Computed values

At the LDA level, a neutral missing aluminum atom (V<sub>Al</sub>) in CdZnAl<sub>4</sub>O<sub>8</sub> (#216) (28-atom supercell, referenced to the pure elements) (remark: doubtful: it includes the strain energy of another functional's geometry) shows an E<sub>f</sub> of 12.06 eV.
At the r2SCAN level, a neutral O vacancy in corundum-type In2O3 (R-3c) (40-atom cell, O-rich) shows an E<sub>f</sub> of 4.21 eV.
At the PBE level, the neutral hydrogen interstitial (H<sub>i</sub>) in β-silicon nitride (#176) (28-atom cell, Si-rich growth conditions) (remark: doubtful) shows an E<sub>f</sub> of 3.47 eV.
At the PBE level, a neutral missing boron atom (V<sub>B</sub>) in c-boron arsenide (54-atom cell, B-rich growth conditions) (remark: doubtful) shows an E<sub>f</sub> of 2.03 eV.
At the r2SCAN+rVV10 level, a neutral Te vacancy (site 1 of 3) in Bi4Se3Te3 (Cm) (30-atom cell, from the pure elements) (remark: doubtful: it includes the strain energy of another functional's geometry) shows an E<sub>f</sub> of 1.76 eV.
According to PET-MAD-S 1.6 (machine-learned potential), a neutral Ta vacancy in TaNbN2 (Pmm2) (32-atom cell, from the pure elements) has an E<sub>f</sub> of 2.41 eV.
At the PBE level, neutral interstitial aluminum (Al<sub>i</sub>) in InGa<sub>3</sub>AlN<sub>5</sub> (#8) (30-atom supercell, referenced to the pure elements) shows an E<sub>f</sub> of 5.00 eV.
According to PBEsol, a neutral missing copper atom (V<sub>Cu</sub>) in L12 Cu<sub>3</sub>Pt (32-atom cell, Cu-rich growth conditions) has an E<sub>f</sub> of 1.51 eV.
At the LDA level, a neutral missing silicon atom (V<sub>Si</sub>) in Si<sub>2</sub>GeSn (#115) ((001) biaxial strain ε = +2%, 32-atom cell, relative to the pure elements) (remark: doubtful: it includes the strain energy of another functional's geometry) shows an E<sub>f</sub> of 2.39 eV.
According to PBE+D3(BJ), neutral interstitial indium (In<sub>i</sub>) in InGa<sub>3</sub>Te<sub>2</sub>Se<sub>2</sub> (#156) (32-atom supercell, referenced to the pure elements) (remark: doubtful) has an E<sub>f</sub> of 1.47 eV.
At the PBE level, a neutral gallium-on-aluminum antisite (Ga<sub>Al</sub>) in Ga<sub>2</sub>AlPAs<sub>2</sub> (#44) (30-atom supercell, referenced to the pure elements) shows an E<sub>f</sub> of 0.34 eV.
At the r2SCAN level, the neutral hydrogen interstitial (H<sub>i</sub>) in B3 beryllium selenide (54-atom cell, Se-rich growth conditions) (remark: doubtful: it includes the strain energy of another functional's geometry) shows an E<sub>f</sub> of 2.76 eV.
According to MACE-MPA-0 (machine-learned potential), a neutral missing hafnium atom (V<sub>Hf</sub>) in HfCoNiSi<sub>2</sub> (#119) (25-atom supercell, referenced to the pure elements) has an E<sub>f</sub> of 3.44 eV.
At the rVV10 level, a neutral missing rhenium atom (V<sub>Re</sub>) in ReAg<sub>2</sub>Cl<sub>6</sub> (#148) (36-atom supercell, referenced to the pure elements) (remark: not the ground state) shows an E<sub>f</sub> of 2.04 eV.
At the r2SCAN+D3(BJ) level, a neutral Sb vacancy (site 2 of 3) in a sheet of Sb3GaSe4Te2 (20-atom cell, from the pure elements) (remark: doubtful: it includes the strain energy of another functional's geometry) shows an E<sub>f</sub> of 1.21 eV.
At the PBE+D3(BJ) level, a neutral missing arsenic atom (V<sub>As</sub>) in CuPt-type Ga<sub>2</sub>AsSb (28-atom supercell, referenced to the pure elements) (remark: doubtful: it includes the strain energy of another functional's geometry) shows an E<sub>f</sub> of 2.61 eV.